PBEsol ΔSCF on r²SCAN+rVV10 geometries predicts that a surface Ni atom (bonded to 9 Ni, and to O and C of the adsorbate; 0.1 Å above the adsorbate-free surface's top heavy atom) beside the adsorbed product of the step CoCp(CO)2 → Co(C5H5)(CO)* + CO* on bare Ni(111) (coverage 1.20 per nm²) (remark: its lab check passed, but had no case like this; its calibration, in a metal, may not carry over; the product may have lower forms; about the mean of a spin-split line) has a core-level Ni 2p3/2 binding energy (from the Fermi level, calibrated to one measured line) of 851.99 eV.
RPBE ΔSCF on r²SCAN+rVV10 geometries gives a surface Ni atom (bonded to 6 Si, and to W of the adsorbate; 1.3 Å below the adsorbate-free surface's top heavy atom) beside intact adsorbed WCl5 on pristine NiSi(010) in the Pnma setting with b as the smallest lattice parameter (areal coverage of 0.89 per square nanometer) (remark: its lab check passed, but had no case like this; the thin slab distorts; the surface is metastable, as it has a lower form; its calibration, in a metal, may not carry over; at best metastable, as a reacted form is lower) a core-level Ni 2p3/2 binding energy (from the Fermi level, calibrated to one measured line) of 853.28 eV.